Calculated properties

Crystal & Space group & Case & Method & Remark & Result \\
\hline
Co3Ni & I4/mmm & -1% uniaxial strain along [110] & DFT (PBEsol) & - & density of electronic states g(E) within roughly 0.2 eV on either side of the Fermi level 1.023 states/eV per atom; spin polarisation near the Fermi level -71.48 %; highest spin moment of any atom 1.697 Bohr magnetons; E(ε) − E(0) 1.271 meV atom⁻¹; uniaxial stress (+ tensile, − compressive) -3.492 GPa \\
Rh3Pu & Pm-3m & (111)-plane biaxial strain: +3.6% & DFT (PBEsol) & - & density of electronic states g(E) within roughly 0.2 eV on either side of the Fermi level 4.172 states/eV per atom; average band velocity magnitude at E_F 0.945 10⁵ m/s; E(ε) − E(0) 33.14 meV atom⁻¹; average in-plane stress (tensile positive) 9.080 GPa \\
Sr2LiPd4Sb3 & P-4m2 & - & DFT (PBEsol) & doubtful & density of electronic states g(E) within roughly 0.2 eV on either side of the Fermi level 0.400 states/eV per atom \\
PdIrSr & Imma & - & AM05 & - & density of electronic states g(E) within roughly 0.2 eV on either side of the Fermi level 0.597 states/eV per atom \\
InCr2NbB4 & Pmmm & - & vdW-DF2 & - & density of electronic states g(E) within roughly 0.2 eV on either side of the Fermi level 0.510 states/eV per atom \\
AlMo2N & P63/mmc & (11-20)-plane biaxial strain: -1% & WC & - & density of electronic states g(E) within roughly 0.2 eV on either side of the Fermi level 0.746 states/eV per atom \\
AuK2 & P6/mmm & - & rMS-RPBEl & - & density of electronic states g(E) within roughly 0.2 eV on either side of the Fermi level 0.402 states/eV per atom; average band velocity magnitude at E_F 6.270 10⁵ m/s \\
Au6Si & R-3 & - & HISS & - & density of electronic states g(E) within roughly 0.2 eV on either side of the Fermi level 0.208 states/eV per atom \\
Ba2Ga3Al4Ge & P-4m2 & +4.5% biaxial strain in the (001) plane, other dimensions held & hybrid DFT (HSE06) & - & density of electronic states g(E) within roughly 0.2 eV on either side of the Fermi level 0.227 states/eV per atom; E(ε) − E(0) 33.77 meV atom⁻¹; average in-plane stress (tensile positive) 4.724 GPa \\
Cd3Ni2Zr & P6/mmm & using the ZrNi2Zn3 cell parameters & DFT (PBEsol) & - & density of electronic states g(E) within roughly 0.2 eV on either side of the Fermi level 0.660 states/eV per atom; highest spin moment of any atom 0.000 Bohr magnetons \\
L21 GaCo2Zr & - & (001)-plane biaxial strain: +2% & DFT (r2SCAN) & - & density of electronic states g(E) within roughly 0.2 eV on either side of the Fermi level 0.401 states/eV per atom; average band velocity magnitude at E_F 3.650 10⁵ m/s; spin polarisation near the Fermi level 68.65 %; highest spin moment of any atom 0.831 Bohr magnetons; E(ε) − E(0) 7.470 meV atom⁻¹; average in-plane stress (tensile positive) 4.825 GPa \\
AgLaC & P4/nmm & using the LaAgO cell parameters & DFT (PBEsol) & - & density of electronic states g(E) within roughly 0.2 eV on either side of the Fermi level 0.478 states/eV per atom \\
RhLa3Te2 & I4/mmm & using the La3RhSe2 cell parameters & TM & - & density of electronic states g(E) within roughly 0.2 eV on either side of the Fermi level 0.854 states/eV per atom \\
Al2Mn3Ge & Cmmm & - & LDA (VWN) & - & density of electronic states g(E) within roughly 0.2 eV on either side of the Fermi level 0.608 states/eV per atom; spin polarisation near the Fermi level -42.71 %; highest spin moment of any atom 2.123 Bohr magnetons \\
NiIrSi4 & R-3m & - & DFT-LDA & - & density of electronic states g(E) within roughly 0.2 eV on either side of the Fermi level 0.229 states/eV per atom \\
Ga3BN3P & Cm & using the Al3BN3P cell parameters & vdW-DF-C09 & - & density of electronic states g(E) within roughly 0.2 eV on either side of the Fermi level 0.023 states/eV per atom \\
Hf4MoWPb2 & P4/mmm & +1% biaxial strain in the (100) plane & rMS-RPBEl & - & density of electronic states g(E) within roughly 0.2 eV on either side of the Fermi level 0.497 states/eV per atom \\
MoTa6 & I4/mmm & at 6 GPa & WC & - & density of electronic states g(E) within roughly 0.2 eV on either side of the Fermi level 1.122 states/eV per atom \\
PbTi2N & R-3m & - & rev-vdW-DF2 & - & density of electronic states g(E) within roughly 0.2 eV on either side of the Fermi level 0.588 states/eV per atom; average band velocity magnitude at E_F 4.421 10⁵ m/s \\
Cr2Sc2CSi2 & C2/m & [001] axis strained uniaxially by +3% & mBEEF & - & density of electronic states g(E) within roughly 0.2 eV on either side of the Fermi level 0.340 states/eV per atom \\
TiRhCoZn & F-43m & - & DFT (r2SCAN) & - & density of electronic states g(E) within roughly 0.2 eV on either side of the Fermi level 0.163 states/eV per atom; average band velocity magnitude at E_F 3.845 10⁵ m/s; polycrystalline shear modulus in the Voigt-Reuss-Hill approximation 95.87 GPa; Young's modulus (Voigt–Reuss–Hill average) 248.8 GPa; C11 308.7 GPa; C12 153.3 GPa \\
GaZnAgIr & F-43m & - & DFT (r2SCAN) & - & density of electronic states g(E) within roughly 0.2 eV on either side of the Fermi level 0.364 states/eV per atom; average band velocity magnitude at E_F 8.555 10⁵ m/s; polycrystalline shear modulus in the Voigt-Reuss-Hill approximation 34.13 GPa; Young's modulus (Voigt–Reuss–Hill average) 95.89 GPa; C11 180.2 GPa; C12 162.2 GPa \\
BiLuY & P4/nmm & using the YLuSb cell parameters & v2-sregTM & - & density of electronic states g(E) within roughly 0.2 eV on either side of the Fermi level 0.748 states/eV per atom \\
Ce2GeCl2 & P-3m1 & at 8 GPa & DFT-LDA & - & density of electronic states g(E) within roughly 0.2 eV on either side of the Fermi level 3.709 states/eV per atom; spin polarisation near the Fermi level 82.34 %; highest spin moment of any atom 0.665 Bohr magnetons \\